Computed values

formula, symmetry, case, theory, remark, total magnetic moment per atom [μB per atom], expt.
C₄H₁₂Br₄CuN₂, C2/c, P = 6 GPa, MS0, -, 0.04, -
Sr2RuFeO6, C2/m, -0.5% uniaxial strain along [100], BEEF-vdW, doubtful: the result may owe much to the strain of another method's geometry, 0.70, -
intermetallic UCu₂Sn₂, P4/nmm, -, PBEsol+SOC, -, 0.42, -
Mg₂VPN₄, Fmm2, -, r²SCAN, -, 0.00, -
ScCoC (scandium cobalt carbide), P4₂/mmc, ferromagnetic order, WC, doubtful, 0.09, -
intermetallic NpNi₂, R-3m, -, r²SCAN, -, 0.00, "NpNi2 (Laves phase, Fd-3m): saturation moment per atom 0.367 μB (polycrystal, 5 K, extrapolated to saturation)"
VMn₂Ge (vanadium manganese germanide), P4/mmm, -, GGA-PBEsol, -, 0.24, -
FeCuS₃ (iron copper sulfide), R-3, -, GGA-PBEsol, -, 0.00, -